First-principles data

## Sr8Mn2FeN8 (space group C2/m, monoclinic)
r2SCAN results
bulk modulus: 66 GPa

## Cu4AuGa2 (space group Immm)
r2SCAN results
bulk modulus: 131 GPa

## Sc3ZrAs4 (space group Cmmm, orthorhombic)
r2SCAN results
bulk modulus: 100 GPa

## C8H13I2NO (space group P2_1, monoclinic)
r2SCAN+rVV10 results
bulk modulus: 11 GPa

## ScTi3In3 (space group P6_3/m, hexagonal)
r2SCAN results
bulk modulus: 86 GPa

## Y4CuGa3 (space group P4/mmm, tetragonal)
r2SCAN results
bulk modulus: 72 GPa

## Co2MoGa (space group P4/mmm, tetragonal)
r2SCAN results
bulk modulus: 173 GPa

## KFePdO4 (space group P2/m)
r2SCAN+U results
bulk modulus: 80 GPa